First-principles data

When mohite (Cu2SnS3) is calculated with r2SCAN, the density is 4.74 g/cc, the decomposition energy (negative if stable) is 19 meV/atom, the cohesive energy per atom is 3.74 eV atom⁻¹ and the DOS at EF is 0.01 per eV per atom. As measured, Cu2SnS3 (Cc) has a density of 4.708 g/cm³ (monoclinic, single crystal, X-ray density).
We ran r2SCAN on MnZnGe (P4/nmm) and found that its density is 6.87 g/cc, its decomposition energy (negative if stable) is 39 meV/atom, its cohesive energy per atom is 2.93 eV atom⁻¹ and its DOS at EF is 0.48 per eV per atom.
When Ti8N5 (P-4m2) is calculated with r2SCAN, the density is 5.02 g/cc, the decomposition energy (negative if stable) is 44 meV/atom, the cohesive energy per atom is 6.31 eV atom⁻¹ and the DOS at EF is 0.49 per eV per atom.
We ran r2SCAN on SiO2 (C2/m) and found that its density is 1.76 g/cc, its decomposition energy (negative if stable) is 21 meV/atom and its cohesive energy per atom is 6.45 eV atom⁻¹. As measured, SiO2 (phase not stated) has a cohesive energy of 445.8 kcal/mol (atomization energy per formula unit). As measured, SiO2 (tridymite, orthorhombic) has a density of 2.27 g/cm³.
We ran r2SCAN on Lu2Rh3Al9 (Cmcm) and found that its density is 6.62 g/cc, its decomposition energy (negative if stable) is -86 meV/atom, its cohesive energy per atom is 4.96 eV atom⁻¹ and its DOS at EF is 0.31 per eV per atom.
We ran r2SCAN+U on KFeP2O7 (P21/c) and found that its density is 3.05 g/cc and its decomposition energy (negative if stable) is -42 meV/atom.
When Zn2Si2As3P (C2) is calculated with r2SCAN, the density is 4.42 g/cc, the decomposition energy (negative if stable) is 3 meV/atom and the cohesive energy per atom is 3.33 eV atom⁻¹.
We ran r2SCAN on La5AgS8 (I-4) and found that its density is 5.28 g/cc, its decomposition energy (negative if stable) is 28 meV/atom and its cohesive energy per atom is 5.54 eV atom⁻¹.
When In3GaBi4 (P-43m) is calculated with r2SCAN+rVV10, the density is 8.02 g/cc, the decomposition energy (negative if stable) is 85 meV/atom, the cohesive energy per atom is 2.59 eV atom⁻¹ and the DOS at EF is 0.55 per eV per atom.
When cubic ZrC is calculated with r2SCAN, the density is 6.55 g/cc, the decomposition energy (negative if stable) is -64 meV/atom, the cohesive energy per atom is 7.65 eV atom⁻¹ and the DOS at EF is 0.13 per eV per atom. As measured, it has a density of 6.56 g/cm³ (cubic, theoretical) and a cohesive energy of 360 kcal/mol.
We ran r2SCAN+D4 on SbSiTe3 (R-3) and found that its density is 5.40 g/cc and its decomposition energy (negative if stable) is -24 meV/atom.
We ran r2SCAN on Cu13Ga2 (C2/m) and found that its density is 9.04 g/cc, its decomposition energy (negative if stable) is 5 meV/atom, its cohesive energy per atom is 3.81 eV atom⁻¹ and its DOS at EF is 0.279 per eV per atom.
We ran r2SCAN on Mn3Ni (P63/mmc) and found that its density is 7.16 g/cc, its decomposition energy (negative if stable) is 22 meV/atom, its cohesive energy per atom is 3.71 eV atom⁻¹ and its DOS at EF is 0.43 per eV per atom.
We ran r2SCAN on Y3Ni2Cu9 (Immm) and found that its density is 7.48 g/cc, its decomposition energy (negative if stable) is 44 meV/atom, its cohesive energy per atom is 4.24 eV atom⁻¹ and its DOS at EF is 0.46 per eV per atom.
We ran r2SCAN+U on RbNa2FeO3 (Pnma) and found that its density is 3.67 g/cc and its decomposition energy (negative if stable) is -11 meV/atom.
When Ti5Nb3 (Pmm2) is calculated with r2SCAN, the density is 6.08 g/cc, the decomposition energy (negative if stable) is 54 meV/atom, the cohesive energy per atom is 5.29 eV atom⁻¹ and the DOS at EF is 1.14 per eV per atom.
We ran HSE06 on ordered GaAs0.875P0.125 (F-43m) and found that its density is 5.11 g/cc and its decomposition energy (negative if stable) is 4 meV/atom.
We ran r2SCAN+rVV10 on ZrTaP (Pnma) and found that its density is 9.97 g/cc, its decomposition energy (negative if stable) is -67 meV/atom, its cohesive energy per atom is 7.11 eV atom⁻¹ and its DOS at EF is 0.44 per eV per atom.
When Na2S4O6·2H2O (C2) is calculated with r2SCAN, the density is 2.12 g/cc, the decomposition energy (negative if stable) is 40 meV/atom and the cohesive energy per atom is 3.85 eV atom⁻¹.
We ran r2SCAN+U on CuNi3O4 (Cmmm) and found that its density is 6.79 g/cc and its decomposition energy (negative if stable) is 48 meV/atom.
We ran r2SCAN+U on Ra2CoSi2O7 (C2/c) and found that its density is 5.98 g/cc and its decomposition energy (negative if stable) is -21 meV/atom.
We ran r2SCAN on Fe2Ir (Cmcm) and found that its density is 12.90 g/cc, its decomposition energy (negative if stable) is 20 meV/atom, its cohesive energy per atom is 5.64 eV atom⁻¹ and its DOS at EF is 0.41 per eV per atom.
When K-struvite (KMgPO4·6H2O) is calculated with r2SCAN, the density is 1.91 g/cc, the decomposition energy (negative if stable) is -6 meV/atom and the cohesive energy per atom is 4.02 eV atom⁻¹.
When AuPO4 (C2/c) is calculated with r2SCAN, the density is 5.70 g/cc, the decomposition energy (negative if stable) is -123 meV/atom and the cohesive energy per atom is 4.46 eV atom⁻¹.
When antifluorite Na2S (Fm-3m) is calculated with r2SCAN+rVV10, the density is 1.90 g/cc, the decomposition energy (negative if stable) is -598 meV/atom and the cohesive energy per atom is 3.05 eV atom⁻¹. In the lab, it shows a density of 1.856 g/cm³ (cubic, 287 K) and a cohesive energy of 207.4 kcal/mol (antifluorite).
When rock-salt BaSe is calculated with r2SCAN+rVV10, the density is 4.98 g/cc, the decomposition energy (negative if stable) is -340 meV/atom and the cohesive energy per atom is 4.86 eV atom⁻¹. As measured, it has a density of 5.02 g/cm³ (cubic, 298 K) and a cohesive energy of 191 kcal/mol (298 K).
We ran r2SCAN on Zr3Co8Cu (R3m) and found that its density is 8.37 g/cc, its decomposition energy (negative if stable) is 47 meV/atom, its cohesive energy per atom is 5.07 eV atom⁻¹ and its DOS at EF is 0.97 per eV per atom.
When Ba3Sb2O (Pbam) is calculated with r2SCAN, the density is 5.43 g/cc, the decomposition energy (negative if stable) is -22 meV/atom and the cohesive energy per atom is 4.10 eV atom⁻¹.
When CuAlSnSe4 (I-4) is calculated with r2SCAN, the density is 4.95 g/cc, the decomposition energy (negative if stable) is 4 meV/atom and the cohesive energy per atom is 3.59 eV atom⁻¹.
We ran r2SCAN on Sr2Sc2O5 (Ima2) and found that its density is 4.28 g/cc, its decomposition energy (negative if stable) is 32 meV/atom and its cohesive energy per atom is 6.34 eV atom⁻¹.
We ran r2SCAN on NiCu7 (Fm-3m) and found that its density is 9.27 g/cc, its decomposition energy (negative if stable) is 6 meV/atom, its cohesive energy per atom is 3.98 eV atom⁻¹ and its DOS at EF is 0.30 per eV per atom.
When ThOs2Ge2 (I4/mmm) is calculated with r2SCAN, the density is 13.68 g/cc, the decomposition energy (negative if stable) is 11 meV/atom, the cohesive energy per atom is 6.48 eV atom⁻¹ and the DOS at EF is 0.50 per eV per atom.